Calculated properties

crystal & space group & case & functional & result \\
\hline
Ni$_{3}$Zn$_{3}$Ge$_{2}$ & Pmm2, orthorhombic & +1.12% shear strain between [001] and [010] & DFT (r2SCAN) & electronic density of states near the Fermi level (within about 0.2 eV) 0.373 states/eV per atom; energy relative to the unstrained structure 0.231 meV per atom; stress in shear 0.520 GPa \\
Pt4Ni2Ge3 & Amm2 & - & optB88-vdW & electronic density of states near the Fermi level (within about 0.2 eV) 0.295 states/eV per atom \\